formula & case & method & remark & ¹⁷O QCC (C_Q) [MHz] & quadrupole asymmetry parameter η \\
\hline
amorphous InGaZnO4 (cooled at 270 K/ps) & O atom (of a hydroxyl; neighbours Zn at 1.97 Å (which has 5 O), In at 2.13 Å (6 O); H at 0.984 Å; 0.98 Å from the defect) at interstitial H (charge +1; as a hydroxyl; nearest metals Zn at 2.3 Å, In at 2.6 Å, Ga at 2.6 Å, Zn at 2.7 Å and In at 3.0 Å) & HSE06 on r2SCAN geometries & such values missed their lab check; a learned potential made the glass & -4.62 & 0.84 \\